Simulation summary

orthorhombic dicobalt phosphide / r²SCAN / Vzz at the P nucleus -2.96 ×10²¹ V/m² / asymmetry parameter of the electric field gradient at P 0.52
Ba5Ta2O9Cl2 (P63/mmc) / r²SCAN / splitting of the top two valence bands 0.00 eV
Mg8Pd2Sn (Imm2) / r²SCAN / ⟨V_Bader⟩(Mg) 8.1 Å3 / ⟨V_Bader⟩(Pd) 51.9 Å3 / ⟨V_Bader⟩(Sn) 52.3 Å3
Y2HfRh5Ga2 (P4/mbm) / r²SCAN / interband ε2 at 3 eV 10 / interband ε2 at 5 eV 11
K4NaCuO2Se (P4/mmm) / HSE06 / calculated smallest direct gap 2.62 eV / bandgap calculated with spin–orbit coupling (SOC) 2.51 eV
LaGaI4 (C2/m) / r2SCAN+rVV10 / calculated smallest direct gap 1.78 eV / bandgap calculated with spin–orbit coupling (SOC) 1.71 eV
La3Co (Pnma) / r²SCAN / shear modulus μ 12.1 GPa / Young's modulus E 32.0 GPa / Poisson ratio (ν) 0.33 / theoretical density 6.59 g/cm^3 / hydrostatic bulk modulus 30.3 GPa / A^U 0.57
FrOsCl6 (C2/c) / r2SCAN+rVV10 / effective hole mass parallel to a 3.5 m₀ / mh* along b 5.3 m₀ / hole effective mass perpendicular to the ab plane 39 m₀